Computed values

[r²SCAN+rVV10] bulk crystalline Al2O3 (space group R-3c), etch reaction 1/2 Al2O3(s) + 3 iPrOH(g) → Al(OiPr)3(g) + 1.5 H2O(g): overall ΔE per removed atom = 2.40 eV
[PBEsol] Mn diffusion along the Σ5 (310)[001] symmetric tilt grain boundary in fcc Ir (remark: the same calculation in r2SCAN missed its lab check): segregation energy from the Ir lattice interior, most stable bulk site as reference (negative = stable segregation) = 0.09 eV